Calculated properties

Q: What does DFT-LDA give for Ga2Al4PNAs4 (Cm, No. 8) (sheared by +1.5% between the [001] and [010] axes)?
A: The E_strained − E_unstrained is 0.736 meV/atom and the shear stress component is 0.808 GPa.

Task: estimate the GFN1-xTB (tight binding) result for Sn3GeSi (R3m) (+1.8% shear strain between [1-100] and [0001]).
Answer: E_strained − E_unstrained 0.540 meV/atom and shear stress component 0.334 GPa

Q: What does GGA-PBEsol give for chalcopyrite AgAlSe2 (-1% axial strain in the [001] direction)?
A: The E_strained − E_unstrained is 0.221 meV/atom and the tension-positive uniaxial stress is -0.290 GPa.

Q: What does PET-OMat-S (machine-learned potential) give for ordered Hg0.5Zn0.5Te (P-4m2, No. 115) (biaxially strained by -1.5% in the (001) plane)?
A: The E_strained − E_unstrained is 2.086 meV/atom and the avg. in-plane stress (+ = tension) is -0.686 GPa.

Task: estimate the r2SCAN+D3(BJ) result for chalcopyrite CdSiP2 (+1% axial strain in the [100] direction).
Answer: E_strained − E_unstrained 0.544 meV/atom and tension-positive uniaxial stress 0.839 GPa

Task: estimate the optPBE-vdW result for β-Li3Sb (sheared by +2.4% between the [110] and [001] axes).
Answer: E_strained − E_unstrained 1.501 meV/atom and shear stress component 1.138 GPa

Task: estimate the PET-OMAD-S (machine-learned potential) result for ordered Sc0.75In0.25N (I4/mmm, No. 139) (-2% axial strain in the [001] direction).
Answer: E_strained − E_unstrained 4.691 meV/atom and tension-positive uniaxial stress -6.622 GPa

Task: estimate the EAM (force field) result for L21 ZrPd2Al (biaxially strained by +1% in the (001) plane).
Answer: E_strained − E_unstrained -0.125 meV/atom and avg. in-plane stress (+ = tension) -0.036 GPa

Task: estimate the GGA-PBEsol result for zincblende GaN (F-43m, No. 216) (+3% biaxial strain in (110), no Poisson relaxation).
Answer: E_strained − E_unstrained 26.06 meV/atom and avg. in-plane stress (+ = tension) 12.21 GPa

Q: What does SG4 give for Hg4Se3Te (R3m) (+2.4% biaxial strain in the (11-20) plane)?
A: The E_strained − E_unstrained is 7.400 meV/atom and the avg. in-plane stress (+ = tension) is 1.675 GPa.

Q: What does rev-vdW-DF2 give for Y2BiO2 (I4/mmm) (+2.4% biaxial strain in the (100) plane) (remark: doubtful)?
A: The E_strained − E_unstrained is 6.983 meV/atom.

Q: What does GAM give for EuGe2-type BaSi2 (sheared by +5.4% between the [0001] and [1-100] axes) (remark: doubtful)?
A: The E_strained − E_unstrained is 11.32 meV/atom and the shear stress component is 2.704 GPa.